## TiCrMn2 in P4/mmm
r2SCAN results
interband ε2 (0.5 eV): 36
interband ε2 (0.75 eV): 25
interband ε2 (1 eV): 18
interband ε2 (1.25 eV): 20
interband ε2 (1.5 eV): 15
interband ε2 (2 eV): 13

## Ca3Au5 intermetallic in P-62m, #189
r2SCAN results
interband ε2 (0.5 eV): 42
interband ε2 (0.75 eV): 22
interband ε2 (1 eV): 19
interband ε2 (1.25 eV): 27
interband ε2 (1.5 eV): 23
interband ε2 (2 eV): 11

## Ni5Zn2GaB2 in P4/mbm
r2SCAN results
interband ε2 (0.5 eV): 81
interband ε2 (0.75 eV): 58
interband ε2 (1 eV): 52
interband ε2 (1.25 eV): 29
interband ε2 (1.5 eV): 19
interband ε2 (2 eV): 13

## BaLaN4 in C2
r2SCAN results
interband ε2 (0.5 eV): 30
interband ε2 (0.75 eV): 16
interband ε2 (1 eV): 5.6
interband ε2 (1.25 eV): 2.9
interband ε2 (1.5 eV): 1.4
interband ε2 (2 eV): 0.77

## La2Ag3AuGa4 in P-4m2
r2SCAN results
interband ε2 (3 eV): 8.6
interband ε2 (5 eV): 7.8

## YMg9Zn2 in I41/amd
r2SCAN results
interband ε2 (0.5 eV): 111
interband ε2 (0.75 eV): 88
interband ε2 (1 eV): 79
interband ε2 (1.25 eV): 59
interband ε2 (1.5 eV): 37
interband ε2 (2 eV): 21

## Zr6As2S in C2/m, #12
r2SCAN results
interband ε2 (0.5 eV): 58
interband ε2 (0.75 eV): 42
interband ε2 (1 eV): 36
interband ε2 (1.25 eV): 28
interband ε2 (1.5 eV): 25
interband ε2 (2 eV): 20

## C3N in Cmmm, #65
r2SCAN+rVV10 results
interband ε2 (0.5 eV): 9.8
interband ε2 (0.75 eV): 6.6
interband ε2 (1 eV): 5.0
interband ε2 (1.25 eV): 4.1
interband ε2 (1.5 eV): 3.6
interband ε2 (2 eV): 3.0

## ZrSiAs in Pnma, #62
r2SCAN results
interband ε2 (0.5 eV): 23
interband ε2 (0.75 eV): 19
interband ε2 (1 eV): 16
interband ε2 (1.25 eV): 12
interband ε2 (1.5 eV): 14
interband ε2 (2 eV): 15

## Sr2InSbP in P2_1/m, #11
r2SCAN+rVV10 results
interband ε2 (0.5 eV): 4.1
interband ε2 (0.75 eV): 3.0
interband ε2 (1 eV): 2.8
interband ε2 (1.25 eV): 4.0
interband ε2 (1.5 eV): 6.6
interband ε2 (2 eV): 8.7

## TaFeCoNi in Pmmm
r2SCAN results
interband ε2 (0.5 eV): 27
interband ε2 (0.75 eV): 26
interband ε2 (1 eV): 24
interband ε2 (1.25 eV): 26
interband ε2 (1.5 eV): 34
interband ε2 (2 eV): 38

## Mg4PtSn3 intermetallic in P4/mmm, #123
r2SCAN results
interband ε2 (0.5 eV): 78
interband ε2 (0.75 eV): 61
interband ε2 (1 eV): 27
interband ε2 (1.25 eV): 29
interband ε2 (1.5 eV): 29
interband ε2 (2 eV): 13